Ga3BN3P (P3m1), neutral P vacancy, 32-atom cell, from the pure elements | DFT-HSE06 (remark: doubtful: it includes the strain energy of another functional's geometry) | formation energy: 3.80 eV
BaMg4GeSi2 (P4/mmm), neutral Ba vacancy, 32-atom cell, from the pure elements | mBEEF (remark: doubtful: it includes the strain energy of another functional's geometry) | formation energy: 3.14 eV
NbMoNi2Al4 (P-4m2), neutral Al vacancy (next to 4 Al, 4 Nb and 4 Ni), 32-atom cell, from the pure elements | DFT-r2SCAN | formation energy: 2.11 eV
Sn3Au8Ca3 (P-1), neutral gold antisite on the tin site (8-fold site), supercell size: 28 atoms, reference: pure elements | r2SCAN+SOC (remark: doubtful: it includes the strain energy of another functional's geometry) | formation energy: 0.22 eV
MgZnSeTe (R3m), neutral Zn vacancy, 28-atom cell, from the pure elements | DFT-r2SCAN | formation energy: 3.08 eV
Ti6NbZrSi8 (P2/m), neutral missing silicon atom (next to 1 Nb, 4 Si, 5 Ti and 2 Zr), supercell size: 32 atoms, reference: pure elements | DFT-r2SCAN | formation energy: 1.73 eV
6H-perovskite Ru2CaBa3O9, neutral nickel interstitial defect, supercell size: 30 atoms, reference: pure elements | r2SCAN+rVV10 (remark: not the ground state) | formation energy: 1.43 eV
Mo6W5Ta (Immm), neutral tungsten antisite on the molybdenum site (next to 2 Ta and 6 W), supercell size: 24 atoms, reference: pure elements | PET-MAD-S 1.6 (machine-learned potential) | formation energy: 0.05 eV
Mo3S3Se2Te (P3m1), neutral S vacancy (site 2 of 3), 36-atom cell, from the pure elements | rVV10 | formation energy: 3.31 eV
Pd12FeTi3 (P-6m2), neutral iron antisite on the titanium site (site 2 of 2), supercell size: 48 atoms, reference: pure elements | r2SCAN+rVV10 | formation energy: 2.30 eV
TiTa2C3 (P-3m1), neutral tantalum antisite on the titanium site, supercell size: 48 atoms, reference: pure elements | DFT-PBEsol | formation energy: 0.29 eV
KLiZnTe2 (I-4m2), neutral Te-on-Zn antisite, 25-atom cell, from the pure elements | PET-OMat-S (machine-learned potential) | formation energy: 2.02 eV